Calculated properties

Ag5In2Sn2 [P-1]
functional: DFT-r2SCAN
bare plasma frequency ω_pl: 5.60 eV
rms electron group velocity at E_F: 9.42 ×10⁵ m/s
electrical resistivity times electron MFP: 15.7 ×10⁻¹⁶ Ω m²
plasma frequency along the direction where it is lowest: 4.68 eV
largest principal value of ω_p: 6.57 eV
resistivity–mean free path product along the best axis: 11.9 ×10⁻¹⁶ Ω m²

FeK2P2S6 [P21/c, No. 14]
functional: DFT-r2SCAN
mean atomic spin moment of iron including its induced spin density: 4 Bohr magnetons

Sr3AgAl4 [Pmmn]
functional: DFT-r2SCAN
remark: metallic, and in good metals electrons carry most of the heat
K/μ: 3.33
longitudinal sound velocity v_L: 3.89 km/s
transverse wave speed c_T: 1.80 km/s
average sound velocity: 2.03 km/s
Debye temperature: 197 K
κ_ph,min: 0.44 W m⁻¹ K⁻¹

AsPb3Zr5 [P63/mcm, No. 193]
functional: DFT-r2SCAN
unscreened intraband plasma energy: 2.76 eV
minimum unscreened plasma energy over polarizations: 2.41 eV
lowest plasmon frequency: 16.22 eV
fraction of incident sunlight absorbed by an opaque specimen: 48 %
T_vis of a 10 nm film: 26 %
width of the hyperbolic frequency range: 0.00 eV

LaZn10Al2 [Fmmm]
functional: DFT-r2SCAN
resistivity–mean free path product along the worst axis: 19.8 ×10⁻¹⁶ Ω m²

MnPd3Sn4Sr2 [P-4m2, No. 115], 119Sn Mössbauer spectrum
functional: DFT-r2SCAN
site-averaged isomer shift δ_IS (CaSnO3 or SnO2 reference): 1.85 mm/s

Eu2DyNbO6 [I4/m]
functional: r2SCAN shifted to the HSE06 gap
remark: 4f levels left out
calculated absorption threshold measured from the band-gap energy: 0.00 eV
lowest photon energy with direct absorption coefficient α_dir ≥ 10 μm⁻¹: 1.96 eV
direct absorption coefficient at 589 nm: 14 per μm
limiting efficiency of a 0.5-micrometre-thick solar cell based on the direct absorption spectrum: 26.2 %

As2La2Rh [P63/mmc, No. 194]
functional: r2SCAN+rVV10
Im ε_inter at ħω = 3 eV: 8.3
Im ε_inter at ħω = 5 eV: 7.6

Cl3FMn2 [C2/m, No. 12]
functional: DFT-HSE06
magnitude of the largest Mn magnetic moment within atomic spheres: 4.27 Bohr magnetons

ordered Ba0.5Sr0.5TiN2 [P4mm, No. 99]
functional: r2SCAN shifted to the HSE06 gap
calculated absorption threshold measured from the band-gap energy: 0.12 eV
lowest photon energy with direct absorption coefficient α_dir ≥ 10 μm⁻¹: 3.12 eV
direct absorption coefficient at 589 nm: 7.9 per μm
limiting efficiency of a 0.5-micrometre-thick solar cell based on the direct absorption spectrum: 21.4 %

MgNi2Sn4 [R-3m]
functional: DFT-r2SCAN
mean Bader charge on magnesium atoms: 1.54 e
mean Bader charge on nickel atoms: -0.69 e
mean Bader charge on tin atoms: -0.04 e

P7Sn [P21/c, No. 14]
functional: DFT-r2SCAN
m_h* along b: 0.28 m₀
hole effective mass at 9° from [10−1]: 0.62 m₀
hole effective mass at 9° from [101]: 1.9 m₀